Simulation summary

We ran HSE06 on r2SCAN geometries on an O atom (bonded to 2 In, 1 Ga and 1 Zn; 2.89 Å from the defect) at an O vacancy holding one H (charge +1; as H on metal; the missing O was bonded to 2 In, 1 Ga and 1 Zn; nearest metals In at 2.0 Å, Zn at 2.2 Å, In at 2.8 Å, Ga at 3.3 Å and Ga at 3.5 Å) in InGaZnO4 quenched into the amorphous state at 270 K ps⁻¹ (remark: such values missed their lab check; a learned potential made the glass; includes a lasting rearrangement of the glass; the sign means little, as η is near 1) and found that its nuclear quadrupole coupling constant C_Q of ¹⁷O is 3.02 MHz.